DFT-HSE06 predicts that a neutral La-on-Al antisite in La2Cu3Al (P63/mmc) (36-atom cell) has a density of states within about 0.4 eV of the Fermi energy of 0.495 states/eV per atom.
DFT-r2SCAN gives a neutral Ne interstitial in Mg6In2N (P4/mmm) (36-atom cell) a density of states within about 0.4 eV of the Fermi energy of 0.299 states/eV per atom.
vdW-DF-cx gives MgIrP (Pnma) a density of states within about 0.4 eV of the Fermi energy of 0.324 states/eV per atom.
vdW-DF2 gives Ga substituting for Ge in Y3Al4Ge2 (P31m) (1 in 6) a density of states within about 0.4 eV of the Fermi energy of 0.445 states/eV per atom.
TPSS predicts that HfZrTi2Fe4Ir4Ga4 (I-42m) has a density of states within about 0.4 eV of the Fermi energy of 0.322 states/eV per atom.
DFT (LDA) predicts that Ru substituting for In in φ-AgIn2 (I4/mcm) (6.25% Ru) has a density of states within about 0.4 eV of the Fermi energy of 0.439 states/eV per atom.
optB88-vdW predicts that a Zn dopant on a Cu site (site 2 of 3) in Pd4AuCu3 (P4/mmm) (1 out of 12) has a density of states within about 0.4 eV of the Fermi energy of 0.751 states/eV per atom.
r2SCAN+D3(BJ) predicts that Br substituting for S in HfTaS2Se2 (C2/m) (1 in 12) has a density of states within about 0.4 eV of the Fermi energy of 0.295 states/eV per atom.
DFT-r2SCAN predicts that a neutral O vacancy in Rb3PtO4 (I4/mmm) (32 atoms per supercell) has a density of states within about 0.4 eV of the Fermi energy of 0.760 states/eV per atom.
DFT-HSE06 predicts that a Zn dopant on a Ge site in Yb2SnGe2 (P4/mbm) (1 out of 12) (remark: doubtful) has a density of states within about 0.4 eV of the Fermi energy of 0.349 states/eV per atom.
DFT-r2SCAN predicts that a Sn dopant on an In site (3-fold site) in IrIn3 (Cmcm) (1 out of 18) has a density of states within about 0.4 eV of the Fermi energy of 0.366 states/eV per atom.
DFT-PBEsol predicts that an As dopant on a Si site in Lu5Si3 (P6_3/mcm) (As doping level: 16.7%) has a density of states within about 0.4 eV of the Fermi energy of 0.553 states/eV per atom.
MS1 predicts that Y10In3Sn3 (P-62m) has a density of states within about 0.4 eV of the Fermi energy of 0.787 states/eV per atom.
vdW-DF-cx predicts that a Mn dopant on a W site in ZrWCoSi2 (I-4m2) (1 out of 5) has a density of states within about 0.4 eV of the Fermi energy of 0.883 states/eV per atom, a spin polarisation near the Fermi level of -16.80 %, a total spin magnetic moment of the cell of 5.326 Bohr magnetons and a highest spin magnetic moment among all atomic sites of 1.937 Bohr magnetons.
mBEEF predicts that V2MoMn (Pmma) has a density of states within about 0.4 eV of the Fermi energy of 0.585 states/eV per atom.
DFT-PBEsol predicts that an Ag dopant on a Ni site in PtNi2Cu5 (Pbam) (1 out of 8) has a density of states within about 0.4 eV of the Fermi energy of 0.773 states/eV per atom.